Q: What does revTPSS give for Mg2CdN2 [I4/mmm, No. 139] (lattice fixed to that of Mg2ZnN2)?
A: The average DOS within approximately ±0.2 eV of the Fermi level is 0.167 states/eV per atom.

Q: What does DFT-LDA give for NbNiSi [P4/nmm]?
A: The average DOS within approximately ±0.2 eV of the Fermi level is 0.783 states/eV per atom.

Task: estimate the WC result for Pt2CuLi [Pmmm, No. 47] (lattice fixed to that of Pt2CuZn).
Answer: average DOS within approximately ±0.2 eV of the Fermi level 0.771 states/eV per atom and mean Fermi speed 3.821 10⁵ m/s

Q: What does SCAN give for HfZrVN3 [P3m1, No. 156] (lattice fixed to that of HfZrTiN3)?
A: The average DOS within approximately ±0.2 eV of the Fermi level is 0.509 states/eV per atom.

Q: What does r2SCAN meta-GGA give for PdCu5 [Cmmm, No. 65]?
A: The average DOS within approximately ±0.2 eV of the Fermi level is 0.295 states/eV per atom.

Task: estimate the AM05 result for LaAu2AgGa2 [P-3m1, No. 164].
Answer: average DOS within approximately ±0.2 eV of the Fermi level 0.527 states/eV per atom

Q: What does r²SCAN+D3(BJ) give for Ca2IrNi [R3m, No. 160]?
A: The average DOS within approximately ±0.2 eV of the Fermi level is 0.904 states/eV per atom, the mean Fermi speed is 2.658 10⁵ m/s, the degree of spin polarisation around E_F is -51.28 % and the maximum spin magnetic moment on a single atom is 0.240 μB.

Task: estimate the LAK result for B1 HfN (under +5.4% shear between [110] and [001]).
Answer: average DOS within approximately ±0.2 eV of the Fermi level 0.287 states/eV per atom, mean Fermi speed 11.08 10⁵ m/s and σ_shear 6.481 GPa

Task: estimate the BLYP result for MgSi4 [I4/m, No. 87].
Answer: average DOS within approximately ±0.2 eV of the Fermi level 0.384 states/eV per atom

Task: estimate the WC result for Cu2In [Cmcm, No. 63] (biaxial ε_∥ = +1.5%, (001) plane).
Answer: average DOS within approximately ±0.2 eV of the Fermi level 0.282 states/eV per atom

Q: What does r2SCAN meta-GGA give for CaMgZn2Al2 [P-3m1, No. 164] (lattice fixed to that of BaMgZn2Al2)?
A: The average DOS within approximately ±0.2 eV of the Fermi level is 0.387 states/eV per atom, the Drude plasma energy ħω_p averaged over directions is 5.420 eV, the Drude ħω_p (ab-plane component) is 5.502 eV, the unscreened plasma frequency along c is 5.255 eV, the ρ × λ (directional average) is 14.38 10⁻¹⁶ Ω m² and the ρ_0λ within the basal plane is 13.86 10⁻¹⁶ Ω m².

Task: estimate the OFR2 result for LaPdZnGe2 [I-4m2, No. 119].
Answer: average DOS within approximately ±0.2 eV of the Fermi level 0.250 states/eV per atom

Q: What does HISS+SOC give for TiNiSi [P4/nmm, No. 129]?
A: The average DOS within approximately ±0.2 eV of the Fermi level is 0.283 states/eV per atom.

Task: estimate the r²SCAN+rVV10 result for Mg2YFe2 [I4/mmm, No. 139].
Answer: average DOS within approximately ±0.2 eV of the Fermi level 0.568 states/eV per atom, degree of spin polarisation around E_F -21.53 % and maximum spin magnetic moment on a single atom 2.457 μB

Task: estimate the OFR2 result for WPd3 [I4/mmm].
Answer: average DOS within approximately ±0.2 eV of the Fermi level 0.644 states/eV per atom and mean Fermi speed 3.984 10⁵ m/s

Q: What does AM05 give for MgHf2Pt2 [Immm]?
A: The average DOS within approximately ±0.2 eV of the Fermi level is 0.750 states/eV per atom.

Q: What does rev-vdW-DF2 give for AlYSn2 [I4/mmm, No. 139]?
A: The average DOS within approximately ±0.2 eV of the Fermi level is 0.414 states/eV per atom and the mean Fermi speed is 7.767 10⁵ m/s.

Task: estimate the HSE12+SOC result for Sr2HfAlO6 [Fm-3m].
Answer: average DOS within approximately ±0.2 eV of the Fermi level 0.345 states/eV per atom

Task: estimate the PBEsol+SOC result for RuCo8 [I4/mmm].
Answer: average DOS within approximately ±0.2 eV of the Fermi level 1.427 states/eV per atom, maximum spin magnetic moment on a single atom 1.645 μB and magnitude of the largest atomic orbital magnetic moment 0.078 μB

Q: What does LDA (VWN) give for AgCuSb [F-43m, No. 216]?
A: The average DOS within approximately ±0.2 eV of the Fermi level is 0.339 states/eV per atom and the mean Fermi speed is 9.908 10⁵ m/s.

Q: What does GAM give for BaPdPt2O6 [Cmmm, No. 65] (lattice fixed to that of SrPdPt2O6)?
A: The average DOS within approximately ±0.2 eV of the Fermi level is 0.291 states/eV per atom.

Q: What does DFT-LDA give for TiAs [P63/mmc, No. 194]?
A: The average DOS within approximately ±0.2 eV of the Fermi level is 0.412 states/eV per atom.

Task: estimate the SCAN+rVV10 result for Ti2NbAl5 [I4/mmm, No. 139].
Answer: average DOS within approximately ±0.2 eV of the Fermi level 0.554 states/eV per atom

Task: estimate the HSE06 hybrid DFT result for TiNi5 [Cmmm, No. 65].
Answer: average DOS within approximately ±0.2 eV of the Fermi level 0.458 states/eV per atom

Task: estimate the r2SCAN meta-GGA result for ordered Ta0.5Nb0.5 [Cmme, No. 67].
Answer: average DOS within approximately ±0.2 eV of the Fermi level 1.406 states/eV per atom, mean Fermi speed 4.508 10⁵ m/s, Drude plasma energy ħω_p averaged over directions 8.059 eV and ρ × λ (directional average) 4.733 10⁻¹⁶ Ω m²

Task: estimate the HSE06 hybrid DFT result for Bi3Sb2Te [P-3m1, No. 164].
Answer: average DOS within approximately ±0.2 eV of the Fermi level 0.548 states/eV per atom

Q: What does PBEsol+SOC give for Rh6SnSb [Fm-3m, No. 225]?
A: The average DOS within approximately ±0.2 eV of the Fermi level is 0.969 states/eV per atom.

Q: What does r²SCAN-L give for VRu2Zn [Fm-3m, No. 225] (at 10 GPa)?
A: The average DOS within approximately ±0.2 eV of the Fermi level is 0.888 states/eV per atom and the mean Fermi speed is 3.317 10⁵ m/s.

Task: estimate the DFT (PBEsol) result for IrCoGeSi [Pmn21, No. 31] (lattice fixed to that of IrPdGeSi).
Answer: average DOS within approximately ±0.2 eV of the Fermi level 0.813 states/eV per atom

Task: estimate the r²SCAN+SOC result for Zr4N2SbS [P-6m2, No. 187] (remark: doubtful: the average over energy may be far from the value at the Fermi level itself, and can even change the other way).
Answer: average DOS within approximately ±0.2 eV of the Fermi level 0.339 states/eV per atom

Task: estimate the OFR2 result for SrNiSiN [P4/nmm].
Answer: average DOS within approximately ±0.2 eV of the Fermi level 0.359 states/eV per atom

Q: What does r2SCAN meta-GGA give for Au5Ni [P4/mmm, No. 123]?
A: The average DOS within approximately ±0.2 eV of the Fermi level is 0.431 states/eV per atom, the Voigt–Reuss–Hill shear modulus is 27.79 GPa, the aggregate Young's modulus Y (VRH) is 78.84 GPa, the C11 is 193.8 GPa, the C12 is 137.2 GPa and the C13 is 152.7 GPa.